Simulation summary

With TASK, we obtain for ordered Na0.5Li0.5InTe2 in I-4 (+1.5% shear strain between [001] and [100]) a calculated band gap of 2.55 eV.
With WC, we obtain for ordered Mg0.25Hg0.25Zn0.5Se in P-4m2 (-1.5% biaxial strain in the (001) plane) (remark: without LO-TO splitting) a highest phonon wavenumber at q = 0 (without LO–TO splitting) of 337 cm⁻¹.
Calculations on Rb4PbP2 in R-3m with LDA yield a softest optical mode frequency at q = 0 (negative if unstable) of -136.0 cm⁻¹.
With PBEsol, we obtain for ZrPtNi4 in F-43m (at 5 GPa) a D(E) averaged from about 0.2 eV below to about 0.2 eV above E_F of 1.032 states/eV per atom.